| compound | space group | method | remark | net magnetic moment μ [μB per atom] |
|---|---|---|---|---|
| Mg2AgTlTe3 | No. 156 | DFT (r2SCAN) | - | 0.00 |
| TaSnCsS5 | No. 1 | r2SCAN+rVV10 | - | 0.00 |
| YSn3As4 | I4/mmm | DFT (r2SCAN) | - | 0.00 |
| Ge3N4 | I-43d | DFT-PBEsol | - | 0.00 |
| PbHgS2 | R-3m | DFT (r2SCAN) | - | 0.00 |
| HfCaBr6 | No. 162 | r2SCAN+D3 | - | 0.00 |
| TaCaN2 | No. 227 | DFT-PBEsol | - | 0.00 |
| Ca7SCl12 | No. 148 | DFT (r2SCAN) | - | 0.00 |
| YGeAsO6 | No. 149 | hybrid DFT (HSE06) | - | 0.00 |
| Ca2AcCu3O6 | C2/m | r2SCAN+rVV10 | - | 0.00 |
| Rh2CdSn | Fm-3m | DFT (r2SCAN) | - | 0.00 |
| WCsO3F | No. 36 | DFT (r2SCAN) | - | 0.00 |
| Rb3BAs2 | No. 15 | r2SCAN+rVV10 | - | 0.00 |
| OsRuB2 | No. 44 | DFT (r2SCAN) | - | 0.00 |
| Zn5CuMg3 | No. 164 | DFT (r2SCAN) | - | 0.00 |
| Zr2HfUN4 | No. 160 | DFT (r2SCAN) | the magnetic order is undecided | 0.26 |
| Ga3CuP2S2 | No. 115 | r2SCAN+rVV10 | - | 0.00 |
| Ga2Ir3La | No. 191 | DFT (r2SCAN) | - | 0.00 |
| pseudowollastonite-type barium germanate | - | DFT (r2SCAN) | - | 0.00 |
| PtPdMg2 | No. 139 | DFT (r2SCAN) | - | 0.00 |
| LuTa3C3N | P4/nmm | DFT (LDA) | - | 0.00 |
| BeB2S4 | I-4 | DFT (r2SCAN) | - | 0.00 |
| La3Al11 | Immm | r2SCAN+rVV10 | - | 0.00 |
| LiHF2 (lithium bifluoride) | No. 119 | hybrid DFT (HSE06) | - | 0.00 |